First-principles data

At the PBEsol+DMFT level, MnCu3N (space group Pm-3m, #221) shows a largest lasting moment of a d shell in the paramagnet of 3.799 μB and a largest instantaneous moment of a d shell of 3.843 μB.

According to PBEsol+DMFT, tin at the tantalum position (SnTa) (site 1 of 2) in TiTaC (space group R3m, #160) (on 1 of 8 sublattice sites) has a largest lasting moment of a d shell in the paramagnet of 0.098 μB and a largest instantaneous moment of a d shell of 1.574 μB.

According to PBEsol+DMFT, tungsten at the niobium position (WNb) in Zr3NbC2N2 (space group P-6m2, #187) (on 1 of 4 sublattice sites) has a largest lasting moment of a d shell in the paramagnet of 0.056 μB and a largest instantaneous moment of a d shell of 1.655 μB.

According to PBEsol+DMFT, an Ir8Rh2Co(100) slab (space group C2/m, #12) (13.2-Å-thick slab) has a largest lasting moment of a d shell in the paramagnet of 0.559 μB, a largest instantaneous moment of a d shell of 1.590 μB and a mass enhancement of the quasiparticles of 1.198.

At the PBEsol+DMFT level, ordered V2Ge0.5Si0.5N (space group P-6m2, #187) shows a largest lasting moment of a d shell in the paramagnet of 0.312 μB and a largest instantaneous moment of a d shell of 1.843 μB.

According to PBEsol+DMFT, an YZrCo2(110) slab (space group P4/mmm, #123) (4.5-Å-thick slab) has a largest lasting moment of a d shell in the paramagnet of 0.222 μB, a largest instantaneous moment of a d shell of 1.438 μB and a mass enhancement of the quasiparticles of 1.331.

At the PBEsol+DMFT level, YMn2O6 (space group P-31m, #162) shows a largest lasting moment of a d shell in the paramagnet of 2.476 μB and a largest instantaneous moment of a d shell of 2.823 μB.

At the PBEsol+DMFT level, Ti6N2O (space group P-31m, #162) shows a largest lasting moment of a d shell in the paramagnet of 0.112 μB and a largest instantaneous moment of a d shell of 1.550 μB.

At the PBEsol+DMFT level, sulfur at the nitrogen position (SN) in Fe6Ga2N (space group P4/mmm, #123) (on 1 of 4 sublattice sites) shows a largest lasting moment of a d shell in the paramagnet of 1.900 μB and a largest instantaneous moment of a d shell of 2.410 μB.

At the PBEsol+DMFT level, BaV2P4O14 (space group P-1, #2) shows a largest lasting moment of a d shell in the paramagnet of 1.965 μB and a largest instantaneous moment of a d shell of 2.141 μB.

At the PBEsol+DMFT level, a FeRhCoGa(110) slab (space group F-43m, #216) (8.2-Å-thick slab) shows a largest lasting moment of a d shell in the paramagnet of 2.814 μB and a largest instantaneous moment of a d shell of 2.960 μB.

At the PBEsol+DMFT level, a neutral H vacancy (site 2 of 2) in Mg2CoH5 (space group P4/nmm) (32-atom cell) shows a largest lasting moment of a d shell in the paramagnet of 0.328 μB and a largest instantaneous moment of a d shell of 1.204 μB.

According to PBEsol+DMFT, the (10-10) surface of MnHfF6 (space group R-3) (6.7 Å film) has a largest lasting moment of a d shell in the paramagnet of 4.924 μB and a largest instantaneous moment of a d shell of 4.931 μB.

According to PBEsol+DMFT, Ni2SnSb (space group P-6m2, #187) has a largest lasting moment of a d shell in the paramagnet of 0.067 μB and a largest instantaneous moment of a d shell of 0.965 μB.

According to PBEsol+DMFT, the (10-10) surface of Sc3MnAl3Si2 (space group P-62m) (22.8 Å film) (remark: not the ground state) has a largest lasting moment of a d shell in the paramagnet of 2.246 μB and a largest instantaneous moment of a d shell of 2.740 μB.

According to PBEsol+DMFT, TaTiP2 (space group Pc, #7) has a largest lasting moment of a d shell in the paramagnet of 0.154 μB, a largest instantaneous moment of a d shell of 1.605 μB and a mass enhancement of the quasiparticles of 1.099.